Simulation summary

Crystal & Space group & Case & Method & Remark & Electron band mass [mₑ] \\
\hline
rhombohedral GeTeF$_{6}$ & R-3 & pressurized to 15 GPa & HSE06 & doubtful & 0.76 \\
cubic Sr2WCdO6 & - & - & PBEsol & - & 2.11 \\
BiMoN3 & Ama2 & +1% uniaxial strain along [100] & r2SCAN & - & 0.41 \\
triclinic C$_{10}$H$_{4}$N$_{2}$S$_{2}$ & P-1 & +0.5% isotropic strain within the (010) plane & HSE06+D3 & doubtful & 2.33 \\